Calculations on a 6-atom Zn cluster on Si(111), with one H on each top Si atom (lowest flat-lying form) with r2SCAN+rVV10 yield a minimum Zn-Zn interatomic distance in the cluster of 2.54 angstrom, a nearest-neighbour distance to surface H of 2.22 angstrom, a total Bader charge of the cluster of 0.22 e, a μ_spin(cluster), Hirshfeld of 0.0 μ_B and a cluster adhesion energy referenced to the unrelaxed gas-phase cluster in its supported shape (positive means bound) of 1.16 eV.
Calculations on Zn_6 cluster on the clean m-HfO2(-111) surface (most stable 3D or vertical isomer) with r2SCAN+rVV10 yield a minimum Zn-Zn interatomic distance in the cluster of 2.44 angstrom, a nearest-neighbour distance to surface O of 1.94 angstrom, a total Bader charge of the cluster of 0.31 e, a μ_spin(cluster), Hirshfeld of 0.0 μ_B and a cluster adhesion energy referenced to the unrelaxed gas-phase cluster in its supported shape (positive means bound) of 3.14 eV.
With r2SCAN+rVV10, we obtain for a 4-atom Zn cluster on W(110) (lowest flat-lying form) a minimum Zn-Zn interatomic distance in the cluster of 2.68 angstrom, a nearest-neighbour distance to surface W of 2.58 angstrom, a total Bader charge of the cluster of -0.37 e, a μ_spin(cluster), Hirshfeld of 0.0 μ_B and a cluster adhesion energy referenced to the unrelaxed gas-phase cluster in its supported shape (positive means bound) of 8.28 eV.
With r2SCAN+rVV10, we obtain for Zn_5 cluster on 1L-WSe2 (lowest-energy flat-lying configuration) a minimum Zn-Zn interatomic distance in the cluster of 2.55 angstrom, a nearest-neighbour distance to surface Se of 3.06 angstrom, a total Bader charge of the cluster of 0.34 e, a μ_spin(cluster), Hirshfeld of 0.0 μ_B and a cluster adhesion energy referenced to the unrelaxed gas-phase cluster in its supported shape (positive means bound) of 1.54 eV.